DFT results

At the r²SCAN+SOC level, Ag₄Cu (space group I4/mmm) shows a density of electronic states g(E) within roughly 0.4 eV on either side of the Fermi level of 0.251 states/eV per atom. At the SG4 level, CuGaGe (space group F-43m) (remark: doubtful) shows a density of electronic states g(E) within roughly 0.4 eV on either side of the Fermi level of 0.337 states/eV per atom.